Computed values

Task: estimate the GGA-PBEsol result for YSc2P3 in I4/mmm (remark: without LO-TO splitting).
Answer: ω_max(Γ) 328 cm⁻¹

Q: What does MEAM (force field) give for Fe3CoNi8 in C2/m?
A: The bulk elastic modulus is 190 GPa.